Simulation summary

## freestanding (112)-oriented tetragonal Hf0.5Zr0.5O2 (P42/nmc) thin film with a thickness of 16 cation layers, bare slab with cations ordered in alternating Hf and Zr planes, Miller indices for a 3.6 × 3.6 × 5.2 Å cell
PBEsol on r²SCAN+rVV10 geometries results
remark: not checked against measurements; it may have no barrier to the lower form; only metastable
surface energy (mean of both faces): 1.57 J/m^2
energy with respect to the bulk monoclinic (P21/c) phase: 331.9 meV per cation
absolute vacuum-level difference between the two surfaces: 0.01 eV

## slab model of the antipolar orthorhombic Pbca HfO2 (100) surface (free-standing, 6 cation layers), indices based on a 10.0 × 5.2 × 5.0 Å unit cell, F substituted for 2 O per 26 Å² on each face, 2 F per O removed
r²SCAN on r²SCAN+rVV10 geometries results
remark: not checked against measurements
surface energy (mean of both faces, relative to the crystal and free HF and H2O at 0 K): -1.12 J/m^2
excess energy over the bulk monoclinic (P21/c) polymorph and free HF and H2O molecules at 0 K: -261.5 meV per cation
bulk energy of the parent phase with respect to monoclinic P21/c bulk: 44.1 meV per cation
substitution energy per O replaced with 2 F, relative to the clean slab, with HF as reactant and H2O as by-product (negative if exothermic): -2.650 eV
absolute vacuum-level difference between the two surfaces: 0.00 eV

## a free-standing (100) film of 6 cation layers cut from polar orthorhombic (Pca21) ZrO2, polar axis c, with 4 H2O taken up on each face per 26 Å² cell
one-shot HSE06 on r²SCAN+rVV10 orbitals and geometries results
remark: the same calculation in r2SCAN+rVV10 missed its lab check
surface energy (mean of both faces, relative to the crystal and free H2O at 0 K): -0.67 J/m^2
reaction energy per H2O taken up by the bare film (negative if exothermic): -0.820 eV